Simulation summary

formula & symmetry & case & functional & remark & result \\
\hline
CH2CCHC* → CHCCHC* + H* on Ni(111) & - & - & rev-vdW-DF2 & - & length of the breaking C-H bond in the transition state 1.36 Å; TS imaginary mode frequency with a frozen slab (absolute value) 544 cm⁻¹; net adsorbate charge at the transition state from Bader analysis -0.90 e; zero-point energy correction to the forward activation energy -0.16 eV \\
SrPdIn2 & Cmcm & r2SCAN structure, axes a < c < b & r2SCAN meta-GGA & - & G/A (ballistic) across (111) 0.402 ×10¹⁵ S/m² \\
trigonal Ta2N & P-31m & fluorine at an interstitial site (F_i), HF and H2 partial pressures of 1 bar each, compound formation neglected & r²SCAN+rVV10 on rescaled r²SCAN geometries & not checked against measurements & log₁₀ solubility of F (F/host atomic ratio) at 100 °C -35.7; log₁₀ solubility of F (F/host atomic ratio) at 400 °C -22.1; log₁₀ solubility of F (F/host atomic ratio) at 800 °C -15.8 \\
c-Si & - & vanadium at an interstitial site, charge +1, spin 2, about D2d symmetry, nucleus: Si with 4 Si at 2.35 to 2.42 Å and 1 V at 2.75 Å, 2.75 Å from the atom with the most spin, mean of 2 alike & HSE06 hybrid DFT & the ground state is unsure; the isotropic part lacks core polarization & ²⁹Si isotropic hyperfine coupling constant 1.55 MHz; anisotropic ²⁹Si hyperfine constant b (A∥ = a + 2b) -2.07 MHz \\
bare W(110) & - & surface W atom (bonded to H and 10 W, and to C and Hf of the adsorbate; 0.1 Å above the adsorbate-free surface's top heavy atom) beside reacted HfCp2Cl2 (split into C10H9ClHf (on W), H (on W) and Cl (on W)), coverage 0.88 per nm² & r²SCAN+rVV10 & other products may be lower & internuclear distance of the tungsten-hydrogen bond 1.86 Å; minimum bond distance r_min(W–W) 2.68 Å; maximum W–W bond length 3.27 Å; W–C bond length to the adsorbate 2.37 Å; W–Hf bond length to the adsorbate 2.98 Å \\
the aqueous cleavage of the Si-O bond of SiF2-O in the ring SiF2O(SiH2O)4 (a cluster model of SiO2) by HF with H3O⁺ & - & 3 further explicit waters, etchant at 1 mol/L, its parts already together, associative path & ωB97M-V/C-PCM//B3LYP-D4 & this method missed its lab check; in ωB97M-V/SMD it lies below a neighboring minimum, so is no barrier from that side & relative free energy of the second transition structure (H transfer) at 25 °C, with the sum of the isolated reactants set to zero 54.1 kJ/mol; G(TS3, Si-O breaking) − ΣG(isolated reactants) at 25 °C 50.4 kJ/mol \\
SnF3⁺ formation from gas-phase SnF3Br (e⁻ + SnF3Br → SnF3⁺ + Br + 2e⁻) & - & - & CCSD(T)//ωB97X-D3(BJ) & not checked against measurements & 0 K thermochemical limit for the reaction 13.20 eV \\
diffusion of the Cu self-interstitial along the (101)[010] symmetric tilt grain boundary in θ-CuAl2 & - & - & r2SCAN meta-GGA & not checked against measurements; a lower structure of the clean boundary exists & segregation energy relative to the same defect in bulk CuAl2 (negative = favourable) -0.85 eV \\
wurtzite GaN with Zn on 25% of the cation sites and Nb on 12.5% of the cation sites & - & stress-free, one quasi-random Ga30Zn12Nb6N48 cell & r2SCAN meta-GGA & not checked against measurements & static dielectric constant in the c-plane, strain-clamped 11.71; static relative permittivity εr along c at constant strain 14.03 \\
T-phase (P42/nmc) HfO2 (001) film with 4 layers of metal ions and vacuum on both sides & - & orientation given for a 3.6 × 3.6 × 5.2 Å bulk cell, each surface carrying 2 adsorbed H2O per 25 Å² & r²SCAN+rVV10 & not checked against measurements; the film left that phase as it relaxed, and what it became depends on the search; sensitive to the arrangement of H; the k-mesh can miss a band edge & E_vac − E_VBM averaged over both surfaces 6.37 eV; electron affinity averaged over both surfaces 1.24 eV; calculated energy band gap (counting any surface states) 5.13 eV \\
hydroxylated α-Al2O3(0001) slab bearing 15.3 bridging OH per square nanometer of surface & - & band of the Mo-O stretch of O bonded to two Al and Mo (mixed with the skeletal bend at Al bonded to six O; one mode per cell) at the reacting site after the step O-H* + MoOCl4 → O-MoOCl3* + HCl, simulation cell of 1.4 nm² & DFT (PBEsol) & not checked against measurements; the product may have lower forms; less sure, as it couples to atoms that were held & per-cell infrared absorption intensity for light polarized normal to the surface 89 km/mol \\
O substituting for one Al atom in the top layer of Al/Ir-terminated IrAl(110) & - & O does not stay on-site when relaxed & rev-vdW-DF2 & - & O z-coordinate relative to the top atoms of the clean slab (positive towards vacuum) 0.58 Å; off-center displacement of O 1.68 Å; nearest-neighbor O–Al distance 1.78 Å; atoms-in-molecules (AIM) charge of oxygen -1.15 e; maximum host-atom displacement Δr_max 0.28 Å \\
gas-phase reaction In(NiPr2)3 → InH(NiPr2)2 + iPrN=CMe2 & - & - & transition-state theory on ωB97M-V//PBE0-D3(BJ) & not checked against measurements & log10 of the HPL rate constant k∞ in s⁻¹ at 200 °C -2.1; log10 of the HPL rate constant k∞ in s⁻¹ at 300 °C 0.5; log10 of the HPL rate constant k∞ in s⁻¹ at 400 °C 2.4 \\
the reaction SiCl* → Cl* + Si* on Sc/Si-terminated ScSi(010) (axes c < a < b) & - & - & harmonic transition-state theory on rev-vdW-DF2 & this method missed its lab check on barriers; a bond is so stretched that an adsorbate may be little more than its pieces & log10 of the forward rate constant in s⁻¹ at 200 °C 11.9; log10 of the forward rate constant in s⁻¹ at 300 °C 12.0; log10 of the forward rate constant in s⁻¹ at 400 °C 12.0 \\
fluorinated anatase TiO2(101) with an F coverage of 10.3 nm⁻² & - & reaction Ti* + F* + Hacac(g) → Ti(acac)* + HF(g) at a top Ti atom (originally bonded to 4 O and 2 F), cell area 1.16 nm² & ωB97M-V//r²SCAN+rVV10 & not checked against measurements & reaction energy for uptake of the ligand -0.22 eV \\
rhombohedral BaTiO3 & - & aluminum at an interstitial site (Al_i) & r²SCAN with HSE06 band edges + a polaron self-interaction correction & a lower state may be missing; the host's gap is unsure & trap level Et − Ev (3+/2+) 3.39 eV; trap depth Ec − Et (3+/2+) 0.56 eV \\
amorphous InZnO_x (In/Zn = 1/1) & - & In atom (bonded to 5 O at 2.05 to 2.45 Å), defect-free, melt-quenched sample 2 & HSE06 on r²SCAN geometries & such values missed their lab check, which had only other elements; a learned potential made the glass; the sign means little, as η is near 1 & ¹¹⁵In quadrupolar coupling constant C_Q 236 MHz \\
one NH3 molecule on free-standing graphene with a six-atom hole (one ring) & - & - & HSE06-D3(BJ) on r²SCAN+rVV10 geometries & r2SCAN+rVV10 missed its lab check on the few such cases measured; the molecule can also react with the sheet & energy of the physisorbed state relative to the separated adsorbate and surface -0.190 eV \\
cubic SiC & F-43m & Zr on Si's site at the coherent twin boundary on (111), rotational twin, defect charge q = 0 & PBEsol on r²SCAN geometries & not checked against measurements & segregation energy at the site closest to the fault plane (negative = bound) 0.050 eV; ΔE_seg (most favorable site near the fault, negative = segregation favored) -0.157 eV \\
m-ZrO2 & - & tungsten at an interstitial site (W_i), μi = μi(pure element) for every species & r²SCAN with HSE06 band edges & a lower state may be missing; not checked against measurements & formation energy ΔEf with the Fermi level at the center of the bandgap 3.51 eV; lowest-formation-energy charge state at midgap 3 e \\
the gas-phase reaction AlMeCl2(py) → AlMeCl2 + pyridine & - & py: pyridine & r²SCAN-D4//PBE0-D3(BJ) & this method missed its lab check & BDE at 298 K 147.7 kJ/mol \\
1:1 complex formation in water (VO(OH)3 + H2O2 ⇄ VO(O2)(OH)(H2O)2) & - & ligand, in any protonation state: peroxide & r²SCAN-D4/SMD//B3LYP-D4 with 12 explicit outer waters & not checked against measurements, and ωB97M-V/SMD's mean absolute error on binding constants is 1.8 log units & log Keq at 25 °C 5.3 \\
orthorhombic LuPtGa & Pnma & relaxed using the r2SCAN functional, b the shortest axis and c the longest & DFT (PBEsol) & - & G/A (ballistic) across (111) 0.553 ×10¹⁵ S/m² \\
gaseous AlOF2 & - & name: difluorooxoaluminium & ωB97M-V//ωB97X-D3(BJ) & - & energy of the relaxed cation relative to the cation at the neutral geometry -0.90 eV; E(anion, optimized) − E(anion, neutral geometry) -0.46 eV \\